Computed values

Sn3C3Si2 in P3m1; PET-MAD-S 1.6 (machine-learned potential); incompressibility 116 GPa
ZnSn3O4 in Fmm2; PBE+D3(BJ); density 5.894 g/cm^3; average nearest-neighbor distance 2.081 angstrom; length of lattice vector a 7.364 angstrom; cell length b 8.024 angstrom; cell parameter along the c axis 9.260 angstrom